Calculations on Al6PSb5 (Pmmm) (at 1.5 GPa) with DFT-r2SCAN yield a lattice constant a of 3.185 Å, a lattice constant b of 7.143 Å, a lattice constant c of 10.79 Å, a density of 5.423 g/cm³, a mean distance to the nearest neighbour of 2.850 Å and a shortest distance from P to its first shell of neighbours of 2.600 Å.